First-principles data

| Compound | Space group | Functional | Result |
|---|---|---|---|
| Bi3SbS2Te4 | Cm, no. 8 | r2SCAN+D3(BJ) | average distance between Te and its 3 nearest neighbours 3.059 angstrom |
| Mo3PtTe4Se4 | Pm, no. 6 | rVV10 | average distance between Te and its 3 nearest neighbours 2.794 angstrom; average distance between Se and its 3 nearest neighbours 2.589 angstrom |
| MoW3Se4Te3S | Pm, no. 6 | PBE+D3(BJ) | average distance between Te and its 3 nearest neighbours 2.714 angstrom; average distance between S and its 3 nearest neighbours 2.420 angstrom |
| Cd2Y2Cs2Te5Se | Amm2, no. 38 | PBE | average distance between Te and its 3 nearest neighbours 3.013 angstrom |